Calculated properties

At the DFT (r2SCAN) level, RbCo3O6 (C2/m, #12) shows a shear modulus G of 34 GPa and an E of 89 GPa. At the DFT (r2SCAN) level, the (10-10) surface of Hf6NiBi2 (P-62m, #189) (spin-unpolarized) shows a surface energy of 1.41 J/m2. At the hybrid DFT (HSE06) level, Ca2TiO4 (Pbca) shows a high-frequency dielectric constant ε_∞ of 4.17, a lowest optical phonon frequency at Γ of 94 cm-1 and a highest phonon frequency at Γ with the non-analytical term correction of 824 cm-1. According to DFT (r2SCAN), Ti3Ta (Imm2, #44) (remark: the magnetic order is undecided) has a maximum atomic magnetic moment μ_max of 0.40 μB, a magnetization of 0.00 T, an abs((N_↑ − N_↓)/(N_↑ + N_↓)) at E_F of 0.00 % and a ferromagnetic stabilization energy relative to the lowest competing magnetic order of -4 meV per magnetic atom. At the a model fitted to full electron-phonon transport (PBEsol, on bands fitted to HSE06's) level, Cu2InBSe4 (I-4, #82) shows an optimal orientation-averaged n-type S²σ from a model fitted to full e-ph matrix elements of 13 μW/(cm K²). At the DFT (r2SCAN) level, SrAlSi (P-6m2, #187) shows a cell volume per atom of 24.9 Å³/atom. According to Boltzmann equation in r2SCAN, with Ca's mass set to 87.6, scheelite CaWO4 (temperature: 300, mass of: Ca, mass: 87.6) has a directionally averaged κ_L at 300 K from the r2SCAN phonon BTE with one element's mass altered of 2.81 W m⁻¹ K⁻¹, a phonon thermal conductivity κ_ph in the highest-κ direction at 300 K, from the Boltzmann equation with r2SCAN and a modified mass for one element of 2.85 W m⁻¹ K⁻¹, a r2SCAN BTE phonon thermal conductivity κ_ph in the direction of poorest heat conduction at 300 K, with one element assigned a different mass of 2.72 W m⁻¹ K⁻¹, a ratio of κ_ph along the most conductive direction to that along the least conductive at 300 K with one element assigned a different mass (Boltzmann transport, r²SCAN meta-GGA) of 1.05, a κ_lat (avg., isotopically pure, 300 K, r2SCAN-BTE, mass of one element modified) of 2.82 W m⁻¹ K⁻¹ and a r²SCAN BTE mode-averaged phonon linewidth normalized by frequency at 300 K with mass substitution on one element of 2.68 %. At the r2SCAN+rVV10 level, Hg2Cd2TeSe3 (C2, #5) shows a net spin moment of 0.00 μB/atom. At the the Boltzmann equation for a metal (r2SCAN, scaled by Ziman's formula, with PBEsol's spin-orbit correction) level, Hf4N (Pm-3m, #221) shows a ρ_ph(77 K) from Ziman's formula (r2SCAN, with any SOC correction) of 6.34 μΩ·cm. At the r2SCAN+rVV10 level, the (10-1) surface of As4S4 (C2/c, #15) shows a surface energy of 0.18 J/m2. According to derived from AMSET without the carriers' screening of phonons (r2SCAN's bands fitted to HSE06's, with spin-orbit coupling), and from the phonons' Boltzmann equation (r2SCAN+U), La2MgTiO6 (P21/c) has a maximum p-type thermoelectric figure of merit at 300 K (calculated κ_L) of 0.0262. At the r2SCAN+rVV10 level, Sr2Al2O5 (Ima2, #46) shows a bulk modulus of 143 GPa. According to DFT (r2SCAN), the (113) surface of Sc2PdIn8 (P4/mmm) has a work function of 4.20 eV. According to r2SCAN+rVV10, BaSnSb2 (P21/m, #11) has a cell volume per atom of 34.3 Å³/atom. At the DFT (r2SCAN) level, the (111) surface of half-Heusler TiPdSn (F-43m) shows a surface energy of 1.63 J/m2. According to DFT (r2SCAN), the (001) surface of Zr3Ag4 (I4/mmm, #139) has a surface energy of 1.39 J/m2.